- 4H-Ge: TPSS minimum optical phonon frequency ω$_{min}$ at the Γ point (imaginary modes negative) 46.54 1/cm
- ordered Cs$_{0.25}$K$_{0.75}$Cl (space group Pm-3m), -1.6% (001) biaxial strain: CHGNet 0.3.0 (machine-learned potential) minimum optical phonon frequency ω$_{min}$ at the Γ point (imaginary modes negative) 24.88 1/cm
- Co3 Fe1 Si4 (space group R3): SevenNet-l3i5 (machine-learned potential) minimum optical phonon frequency ω$_{min}$ at the Γ point (imaginary modes negative) 166.3 1/cm
- Mg1 Te3 (space group P-42$_1$m): PET-MAD-S 1.6 (machine-learned potential) minimum optical phonon frequency ω$_{min}$ at the Γ point (imaginary modes negative) 16.93 1/cm
- ordered MgSe$_{0.8}$Te$_{0.2}$ (space group I-4m2): PBEsol minimum optical phonon frequency ω$_{min}$ at the Γ point (imaginary modes negative) 41.45 1/cm
- C1 Hf2 P1 Zr1 (space group R3m): PET-MAD-S 1.6 (machine-learned potential) minimum optical phonon frequency ω$_{min}$ at the Γ point (imaginary modes negative) 84.96 1/cm
- Hg1 Pb1 Ru4 (space group P-6m2): MACE-MPA-0 (machine-learned potential) minimum optical phonon frequency ω$_{min}$ at the Γ point (imaginary modes negative) -63.21 1/cm
- ordered InSe$_{0.5}$S$_{0.5}$ (space group P-6m2): LDA minimum optical phonon frequency ω$_{min}$ at the Γ point (imaginary modes negative) 18.66 1/cm
- Hf$_2$CSn MAX phase: r2SCAN minimum optical phonon frequency ω$_{min}$ at the Γ point (imaginary modes negative) 53.45 1/cm
- ordered Ga$_{0.4}$Al$_{0.6}$As (space group R3m): SevenNet-0 (machine-learned potential) minimum optical phonon frequency ω$_{min}$ at the Γ point (imaginary modes negative) 46.83 1/cm
- ordered Ge$_{0.25}$Si$_{0.75}$ (space group P3m1): GFN1-xTB (tight binding) minimum optical phonon frequency ω$_{min}$ at the Γ point (imaginary modes negative) 77.01 1/cm
- NaScZn4P4 (space group P2/m): PET-OMat-S (machine-learned potential) minimum optical phonon frequency ω$_{min}$ at the Γ point (imaginary modes negative) 76.60 1/cm
- ordered In$_{0.5}$Ga$_{0.5}$N (space group Pmc2$_1$), +0.75% uniaxial strain parallel to [010]: PET-MAD-S 1.6 (machine-learned potential) minimum optical phonon frequency ω$_{min}$ at the Γ point (imaginary modes negative) 92.02 1/cm
- double perovskite Ba$_2$YNbO$_6$, under biaxial strain of +1% in the (111) plane, other dimensions fixed: PBE minimum optical phonon frequency ω$_{min}$ at the Γ point (imaginary modes negative) -82.27 1/cm
- Hf2 S2 Se4 Zr1, 2D form, uniaxially strained in-plane by +1.5%, normal to a shortest lattice vector: CHGNet 0.3.0 (machine-learned potential) minimum optical phonon frequency ω$_{min}$ at the Γ point (imaginary modes negative) 46.11 1/cm
- CuPt-ordered Ga2PAs (space group R3m): PBEsol minimum optical phonon frequency ω$_{min}$ at the Γ point (imaginary modes negative) 67.28 1/cm